At the DFT-r2SCAN level, SnCdRh [P4/nmm, #129] shows a mass per unit volume of 9.24 g/cm³, an energy above the convex hull of competing phases of 42 meV per atom, a cohesive energy of the solid of 3.55 eV atom⁻¹ and a density of states at the Fermi energy of 0.61 per eV per atom.